Calculated properties

RPBE ΔSCF on r2SCAN+rVV10 geometries predicts that a surface Co atom (bonded to 9 Co, and to W of the adsorbate; 0.1 Å below the adsorbate-free surface's top heavy atom) beside the adsorbed product of the step WF6 → WF5* + F* on clean Co(0001) surface (adsorption density 1.19 nm⁻²) (remark: its lab check passed, but had no case like this; the product may have lower forms; about the mean of a spin-split line) has a ΔBE(Co 2p3/2) vs. the substrate peak of 0.30 eV.